Computed values

vacuum-separated Hf0.5Zr0.5O2 (001) slab containing 2 cation planes and constructed from the tetragonal structure (space group P42/nmc), indices based on a 3.6 × 3.6 × 5.2 Å unit cell, layered Hf/Zr ordering, 2 adsorbed H2O per face, 26 Å² surface cell by HSE06 on r²SCAN+rVV10 geometries (remark: not checked against measurements; the film left that phase as it relaxed, and what it became depends on the search) => excess energy per surface area (mean of both faces, relative to the crystal and free H2O at 0 K) -0.075 J/m², energy relative to the bulk monoclinic (P21/c) phase and free H2O at 0 K 64.4 meV per cation
vacuum-separated HfO2 (110) slab containing 2 cation planes and constructed from the tetragonal structure (space group P42/nmc), 3.6 × 3.6 × 5.2 Å cell setting, bare surfaces, lateral lattice parameters relaxed under symmetry constraints, areas from the unrelaxed slab by r²SCAN+rVV10 (remark: not checked against measurements; the film left that phase as it relaxed, and what it became depends on the search) => excess energy per surface area (mean of both faces, relative to the crystal) 2.557 J/m², energy relative to the bulk monoclinic (P21/c) phase 2202.4 meV per cation, magnitude of the difference between its faces' vacuum levels 0.00 eV